| compound | symmetry | case | theory | formation energy E_f [eV] |
|---|---|---|---|---|
| Mg3In2SnO8 | Cm | neutral O vacancy (site 2 of 8), 28-atom cell, from the pure elements | PBEsol | 4.28 |